Calculated properties

gaseous InF(CH3)2; ωB97M-V//r2SCAN+rVV10 (remark: only r2SCAN+rVV10 has a lab check's verdict); dimerization energy per dimer, negative if bound -2.04 eV